DFT results

When the neutral manganese vacancy in Mn-Co-Ga compound MnCo₂Ga₄ (P4/mmm) (supercell of 28 atoms) is calculated with r²SCAN+rVV10 (remark: doubtful: the run may have ended in a false, metastable or unconverged electronic or spin state), the spin polarization around the Fermi energy is -0.50 % and the net spin magnetization integrated over the cell is 2.049 Bohr magnetons.

We ran r²SCAN on zinc substituting for magnesium (site 5 of 5) in Mg-Co compound Mg₁₅Co (P6̄m2) (1 out of 45) and found that its spin polarization around the Fermi energy is -9.22 % and its maximum site-projected spin moment is 1.954 Bohr magnetons.

We ran HISS on the (110) facet of Mn-Ni-Zn compound MnNi₂Zn (Fm3̄m) (slab thickness = 4.0 Å) (remark: doubtful) and found that its spin polarization around the Fermi energy is 4.38 %.

When iodine substituting for sulfur (site 2 of 2) in barium lanthanum manganese sulfide BaLaMn₂S₅ (P4/mmm) (1 out of 20) is calculated with PBEsol (remark: not the ground state), the spin polarization around the Fermi energy is -13.03 %, the net spin magnetization integrated over the cell is 35.06 Bohr magnetons and the maximum site-projected spin moment is 3.798 Bohr magnetons.

We ran PBEsol on the neutral copper vacancy in Sc-Co-Cu-In compound ScCoCuIn (F4̄3m) (supercell of 32 atoms) (remark: doubtful: the cells may be in different spin or electronic states, so their differences needn't come from the stated change) and found that its spin polarization around the Fermi energy is -0.43 %, its net spin magnetization integrated over the cell is 0.547 Bohr magnetons and its maximum site-projected spin moment is 1.139 Bohr magnetons.

When the neodymium aluminum germanide NdAl₂Ge₂ (P3̄m1) is calculated with PBEsol, the spin polarization around the Fermi energy is 84.31 % and the maximum site-projected spin moment is 3.334 Bohr magnetons.

We ran r²SCAN on platinum substituting for nickel (site 1 of 2) in trilayer nickelate La-438 (1 out of 6) (remark: doubtful) and found that its spin polarization around the Fermi energy is -18.17 %.

When the (100) surface of Co7Cu (Imm2) (3.7 Å film) is calculated with r²SCAN (remark: doubtful), the spin polarization around the Fermi energy is -76.13 %.